Simulation summary

According to ωB97X-D3(BJ), gaseous NbCl5(OMe2) (name: pentachloro(dimethyl ether)niobium) has a shortest Nb-Cl distance (center to ligand) of 2.239 Å, a longest Nb-Cl distance (center to ligand) of 2.313 Å, a Nb-O distance of 2.308 Å, a smallest Cl-Nb-Cl angle of 88 degrees, a largest Cl-Nb-Cl angle of 166 degrees and a smallest Cl-Nb-O angle of 82 degrees.
At the r²SCAN+rVV10 level, CH4 on H-covered GaN(0001) where H occupies 3/4 of the top-layer Ga atoms (coverage 0.95 per nm², intact) (remark: not checked against measurements; the slab has an unscreened polarization field) shows an adsorption energy (negative if bound) of -0.36 eV.
At the PBEsol on rescaled r²SCAN geometries level, a free-standing (010) slab, 0.97 nm thick, of hafnium disilicide [No. 63] (6 atomic layers, both faces Si-terminated and cut 2.10 Å above the next Hf layer) (remark: not checked against measurements) shows an excess energy over the bulk crystal (0 K, surplus atoms referred to diamond Si) of 0.380 eV/atom and an excess energy per nominal surface area (0 K, surplus atoms referred to diamond Si) of 1.85 J/m².
At the DFT (r2SCAN) level, a Ga atom (with a share of the trapped electrons; neighbours O at 1.86, 1.90 and 1.94 Å; nearest metal Ga at 2.48 Å; 3.92 Å from the defect) at interstitial H (charge -1; as a hydroxyl; nearest metals Ga at 2.4 Å, Ga at 2.5 Å, Ga at 2.5 Å, Ga at 2.7 Å and Ga at 2.9 Å) in amorphous Ga-Zn oxide (Ga:Zn = 5:1) (remark: such values missed their lab check; a learned potential made the glass; metals trap two of the electrons; includes a lasting rearrangement of the glass) shows a quadrupole coupling C_Q of ⁷¹Ga of -24.9 MHz and a field-gradient asymmetry η of 0.80.
At the r²SCAN+rVV10 level, a short-circuited metal-ferroelectric-metal stack of orthorhombic Pca2_1 HfO2(001) with NiO2-terminated LaNiO3(001) on both sides (8 cation planes thick, cubic perovskite LaNiO3 strained to fit the film, abrupt single-domain model, polarization counted from cubic fluorite) (remark: the same calculation in HSE06 missed its lab check; the electrode is strained by up to 6.6%; an electrode reconstructed; sensitive to spin; a band edge is near the Fermi level in r2SCAN+rVV10, so carriers may spill into the film) shows an electron barrier (interface that the polarization points away from) of 4.85 eV, an electron barrier (interface that the polarization points toward) of 4.67 eV, a hole barrier (interface that the polarization points away from) of 0.10 eV and a hole barrier (interface that the polarization points toward) of 0.28 eV.
At the RPBE//rev-vdW-DF2 level, the reaction Ni(tmeda)Cl2(g) + HCOOH(g) → Ni(s) + tmeda(g) + CO2(g) + 2 HCl(g) (tmeda: tetramethylethylenediamine) (remark: this method missed its lab check, putting depositions too far uphill) shows an electronic reaction energy of 0.20 eV, a reaction free energy with each gas at 1 bar (200 °C) of -1.50 eV, a reaction free energy with each gas at 1 bar (300 °C) of -1.80 eV and a reaction free energy with each gas at 1 bar (400 °C) of -2.09 eV.
At the r²SCAN+rVV10//rev-vdW-DF2 level, atomic Si adsorbed on Si-terminated MnP-type RhSi(011) (axes b < a < c) precovered with 12.6 Si per nm² (1.58 nm² cell) (remark: the same calculation in rev-vdW-DF2 missed its lab check on clean surfaces; the surface itself rearranges; the search may have missed a lower arrangement of the layer) shows a formation energy (against SiH4(g) and H2(g)) of -0.13 eV and a change in adsorption energy from the clean surface (positive if weaker) of 0.33 eV.
At the PBEsol ΔSCF on HSE06+D3(BJ) geometries level, a Mo atom (bonded to 5 S at 2.36 to 2.38 Å; 2.3 Å from the defect's centre; 3.0 Å into the monolayer MoS2 from the other interface) at an S vacancy (charge -1; spin moment 1 μB; 1.6 Å into the monolayer MoS2 from the interface) in a stack of amorphous Al2O3 on monolayer MoS2 (remark: atoms' shifts narrowly missed their lab check; one small model of the interface; the mean of any spin-split line; includes a move of the unpaired electrons, which photoemission may not show) shows a core-level Mo 3d binding-energy shift (relative to the mean line inside the monolayer MoS2 without the defect) of -0.77 eV.
According to r²SCAN on HSE06 geometries, O-site N (N_O) in zircon-type ZrSiO4 (charge +3, spin 1, about C1 symmetry, nucleus: O with 1 N at 1.29 Å, 1 Si at 1.77 Å and 1 Zr at 2.71 Å, 1.29 Å from the atom with the most spin) (remark: this charge is never the stable one; a lower, rearranged state exists; in a test radical the isotropic part was over 25% off the all-electron value) has an isotropic ¹⁷O hyperfine coupling a of -27.7 MHz and an axial ¹⁷O hyperfine coupling b (A∥ = a + 2b) of 13.8 MHz.
According to r²SCAN+rVV10, the etch step *NH2 + *NH → *N + NH3(g) (NH3 forming from NH2 and a neighbouring NH; once the site has reacted with 3 HBr) on clean (001)-oriented β-Mo2N slab (1.44 nm² cell) (remark: not checked against measurements; other bonds change too; r2SCAN+rVV10's magnetism here may be an artefact; the initial surface may have a lower form; the surface is metastable, as it has a lower form) has an activation barrier of 1.83 eV.
At the r²SCAN+rVV10 level, a wurtzite-phase ZnO(0001) film with top and bottom NiAl(110) electrodes shorted together (8 cation planes thick, CsCl-type NiAl strained to fit the film, abrupt single-domain model) (remark: the same calculation in HSE06 missed its lab check; carriers spilled into the film in r2SCAN+rVV10, so barriers and fields reflect a pinned band edge, not the interface) shows an electron barrier (interface that the polarization points away from) of -1.05 eV, an electron barrier (interface that the polarization points toward) of 0.05 eV, a hole barrier (interface that the polarization points away from) of 2.24 eV and a hole barrier (interface that the polarization points toward) of 1.13 eV.
At the rev-vdW-DF2 level, an ordered monolayer of the phosphonic acid C7H9O3P (R-PO(OH)2 → RPO3H* + H*, R = benzyl, H* on a surface anion) on bare monoclinic HfO2(-111) (remark: this kind of calculation missed its lab check; at one density or more, a proton has passed between the heads, so the equation gives their average form; at one density or more, protons moved, so the layer isn't quite the equation's product) shows a packing density with the lowest energy per molecule (out of 2.29 and 4.58) of 2.29 molecules/nm².
According to LAK on r²SCAN geometries, an O atom (bonded to 1 In, 1 Ga and 2 Zn; 3.64 Å from the defect) at an O vacancy (charge +2; the missing O was bonded to 1 In, 1 Ga and 2 Zn; nearest metals Zn at 2.1 Å, Zn at 2.3 Å, Ga at 2.3 Å, In at 2.6 Å and Ga at 2.9 Å) in amorphous In-Ga-Zn oxide (In:Ga:Zn = 1:1:4) (remark: such values missed their lab check; a learned potential made the glass; the sign means little, as η is near 1) has a quadrupole coupling C_Q of ¹⁷O of 2.25 MHz.
According to DFT (r2SCAN), Be-site B (B_Be) in bromellite (beryllium oxide) (net spin 0 μB at charge -3 and 1 μB at charge -4, in a metastable form at charge -3) (remark: the same atoms are lower as another defect; an unsure charge correction; such energies were too low in their lab check) has a vertical photoionization energy (electron release from charge -4) of 2.55 eV and a vertical emission energy if radiative (hole capture at charge -4) of 6.00 eV.
According to RPBE//rev-vdW-DF2, an adlayer of NiCp on Al-terminated NiAl(100) (1.49 nm² cell) (remark: not checked against measurements; a forced packing, past saturation) has a mean formation energy per adsorbate (5.4 per nm², against Ni(s), CH4(g) and H2(g)) of 6.77 eV.
At the PBE0-D3(BJ)/SMD//B3LYP-D4 with no outer waters level, the aqueous conversion of [Y(C6H4O2)(OH)(H2O)5] (dodecahedral, singlet, ligand bound by 2 phenolic O) to [Y(C6H4O2)(OH)(H2O)3] (octahedral, singlet, ligand bound by 2 phenolic O) (balanced by liquid water; ligand, in any protonation state: catecholate) (remark: not checked against measurements) shows a standard Gibbs energy change at 25 °C of -3.4 kJ/mol.